DFT results

RuZr3 (P4/mmm) by DFT-r2SCAN → volume per atom 20.1 Å³/atom
Ni3FeSi8 (Pm-3m) by DFT-r2SCAN → shear modulus 85 GPa, Young's modulus E 221 GPa
SnZn2GeN4 (Pmn21) by DFT-HSE06 → electron Fermi-surface complexity factor calculated with the HSE06 hybrid functional 1, HSE06 conduction-band effective mass in the light-mass direction 0.17 m_0, maximum eigenvalue of the electron effective mass tensor at the HSE06 level 0.20 m_0, smallest HSE06 direct gap between the first and second conduction bands near the band edge 2.21 eV, assured electron Fermi-surface complexity factor Nv*K* at the HSE06 level 1, assured HSE06 electron DOS effective mass 0.17 m_0
lead selenide (100) grown on tellurium(10-10), lattice match 2 by r2SCAN+rVV10 → ideal work of separation 0.365 J/m2, minimum distance across the interface d_min 3.28 Å, interface dipole potential step ΔV -0.130 eV
PtSi on ZnTe(110) by r2SCAN with HSE06 band edges (remark: this method failed a lab check: a barrier's change between two contacts on one III–V crystal; this method failed a lab check: a barrier's change between two nitrides or other such compounds on Si or Ge) → Ec − EF at the interface 1.01 eV, EF − Ev at the interface 0.946 eV
PdHf3O8 (Pnc2) by DFT-r2SCAN → volumetric mass density 9.05 g/cm^3, formation energy ΔEcp relative to the most competing phases 55 meV atom⁻¹, cohesive energy 6.73 eV atom⁻¹
platinum/cadmium selenide (0001) interface by r2SCAN with HSE06 band edges (remark: this method failed a lab check: a barrier's change between two contacts on one III–V crystal; this method failed a lab check: a barrier's change between two nitrides or other such compounds on Si or Ge) → Ec − EF at the interface -0.251 eV, EF − Ev at the interface 1.67 eV [observed: Pt on CdSe: Schottky barrier for electrons 0.37 eV (300 K, n-type, highest reported value)]
ZrGe2 on In2AsP(110) by r2SCAN with HSE06 band edges (remark: this method failed a lab check: a barrier's change between two contacts on one III–V crystal; this method failed a lab check: a barrier's change between two nitrides or other such compounds on Si or Ge) → Ec − EF at the interface -0.271 eV, EF − Ev at the interface 1.02 eV
dititanium carbide (100) contact to magnesium oxide (100), lattice match 2 by r2SCAN+rVV10 with HSE06 band edges (remark: this method failed a lab check: a barrier's change between two metals on one substrate) → Ec − EF at the interface 2.67 eV, EF − Ev at the interface 4.03 eV
bilayer with molybdenum trioxide on top of tungsten sulfoselenide by r2SCAN+rVV10 (remark: unreliable, as it has next to no gap) → interlayer binding energy 11.4 meV/Å^2, interface spacing 2.96 Å, potential step due to the interface dipole 0.741 eV
In0.6875Ga0.3125As0.8125P0.1875/In0.4375Al0.5625As0.5P0.5 interface, coherently strained to (001)-oriented In0.4375Al0.5625As0.5P0.5 by HSE06+SOC → barrier height for electrons going from In0.6875Ga0.3125As0.8125P0.1875 to In0.4375Al0.5625As0.5P0.5 0.713 eV, barrier height for holes going from In0.6875Ga0.3125As0.8125P0.1875 to In0.4375Al0.5625As0.5P0.5 0.562 eV, computed Eg(In0.6875Ga0.3125As0.8125P0.1875) 0.694 eV, computed Eg(In0.4375Al0.5625As0.5P0.5) 1.97 eV
Fm-3m NaF(100) on Fm-3m NaI(100) by r2SCAN+rVV10 with HSE06 band edges → barrier height for holes going from NaF to NaI -3.33 eV, barrier height for electrons going from NaI to NaF 1.04 eV